| crystal | symmetry | case | method | result | measured |
|---|---|---|---|---|---|
| KScO$_2$ | R$\bar{3}$m | - | an optimally tuned hybrid (PBE-based) | theoretical E$_g$^dir − E$_g$ (optimally tuned hybrid) 0.54 eV; optimally tuned short-range exact-exchange fraction 26.6 %; mean-square spread of the Wannier orbital chosen for optimal tuning 1.15 Å² | - |
| Li2BaSnS4 | I-42m | start: r²SCAN | G0W0 from r2SCAN | lowest direct r2SCAN+G0W0 bandgap 4.33 eV; energy of the minimum direct gap above E$_g$ in r²SCAN-based G₀W₀ 0.00 eV | band gap = 3.07 eV (tetragonal) |
| Pr3CBr5 | P-1 | - | self-consistent phonons (a learned potential corrected by r2SCAN+rVV10, on DFT's structure as the potential relaxed it when warm) | volume at 300 K from SCPH with an r2SCAN-corrected machine-learned potential 31.28 A^3/atom; anharmonicity score σ^A at 300 K from SCPH using an r2SCAN+rVV10-corrected MLIP 0.22; anharmonicity measure σ^A at 300 K without zero-point motion (SCPH, r2SCAN-corrected potential) 0.20 | - |
| SbCl2F | P-1 | - | HSE06 hybrid DFT | theoretical lowest direct bandgap 5.05 eV | - |
| BaSn$_3$S$_4$ | R3m | - | r2SCAN+rVV10 | total magnetic moment per atom 0.00 Bohr magnetons per atom | - |
| CaCl2-type calcium dibromide | - | - | HSE06 hybrid DFT | theoretical lowest direct bandgap 5.94 eV | - |
| SrI$_2$ (strontium diiodide) | Pbcn | temperature: 300 | Boltzmann equation in PET-MAD, on a structure that the potential relaxed and DFT didn't | wave-like tunneling fraction of κ$_L$ at 300 K from the Boltzmann transport equation with a machine learning potential 27 %; Γ$_{4ph}$/Γ$_{total}$ of heat-carrying modes (300 K, BTE, ML potential) 23 %; mean free path above which phonons carry half of the heat at 300 K (Boltzmann transport, machine-learned potential) 2.6 nm | - |
| Ge2SiO6 | P-31m | - | r2SCAN meta-GGA | static relative permittivity 13.8 | - |